Compound  Case  Method  Remark  Initial-state O 1s core-level binding energy shift relative to the O average in the defect-free film [eV]  Initial-state ΔBE(O 1s) vs. the same atom without the defect [eV]
reduced-density amorphous InGaZnO4 (ρ = 5.53 g cm⁻³)  O atom (bonded to 1 In, 1 Ga and 1 Zn; 3.77 Å from the defect) at an O vacancy holding one H (charge -1; as H on metal; the missing O was bonded to 2 In, 1 Ga and 1 Zn; nearest metals Zn at 1.9 Å, Ga at 2.0 Å, In at 2.6 Å, In at 2.8 Å and Ga at 3.2 Å)  DFT (r2SCAN)  not checked against measurements; a learned potential made the glass; metals trap two of the electrons, and in HSE06 such forms are almost never as stable as charge +1; without the cell's charged background, about 0.2 eV higher per unit of positive charge; with the core hole its sign may differ  -0.21  -0.03